AlSbO3 (#221) | DFT (PBEsol) | computed smallest direct gap: 1.087 eV
MgZnO2 (P3m1), P3m1 order with 25% unlike pairs | PET-OMAD-S (machine-learned potential) | V/N: 11.9 Å^3/atom
Mg6S3Te2Se (#157), biaxial ε∥ = +0.5%, (0001) plane | DFT (PBE) | computed smallest direct gap: 1.969 eV
Zr3Si3N8 (#174) | PET-OMat-S (machine-learned potential) (remark: without LO-TO splitting) | ω_max(Γ): 922 cm⁻¹
Zn3Mn2VTi2 (#38), biaxial ε∥ = +2%, (001) plane | DFT (PBEsol) (remark: doubtful) | cell length a: 3.025 Å | unit cell dimension b: 5.959 Å | length of lattice vector c: 12.18 Å | theoretical density: 6.850 g cm⁻³ | mean NN distance: 2.542 Å | shortest center-to-vertex distance in the Ti coordination polyhedron: 2.659 Å
PbCaTi2O6 (P4/mmm) | DFT (PBEsol) | computed bandgap energy: 1.89 eV
LiO4Cl, nanosheet | PBE+D3(BJ) | VBM depth below vacuum: 7.94 eV
Co3PO4F3 (R3) | MACE-MPA-0 (machine-learned potential) (remark: doubtful: it relaxed to a cell whose proportions differ from the given one's by over 8%) | bulk modulus K: 23 GPa